Simulation summary

rMS-RPBEl run on hexagonal barium titanium selenide (remark: doubtful) finished: near-Fermi-level density of states (DOS, window half-width ≈ 0.2 eV) = 0.288 states/eV per atom
DFT (LDA) run on orthorhombic NiPdFe (Imm2, orthorhombic) finished: near-Fermi-level density of states (DOS, window half-width ≈ 0.2 eV) = 0.746 states/eV per atom, average Fermi velocity = 3.653 10⁵ m/s, spin polarization ratio near the Fermi energy = -56.57 %, largest single-site spin moment (m_max) = 2.782 μ_B
LAK run on ZrTa4Mo (Amm2) finished: near-Fermi-level density of states (DOS, window half-width ≈ 0.2 eV) = 1.233 states/eV per atom
DFT-r2SCAN run on monoclinic TiLa₄AsTe₂ (P2/m, monoclinic) finished: near-Fermi-level density of states (DOS, window half-width ≈ 0.2 eV) = 0.550 states/eV per atom, spin polarization ratio near the Fermi energy = -2.27 %, largest single-site spin moment (m_max) = 2.603 μ_B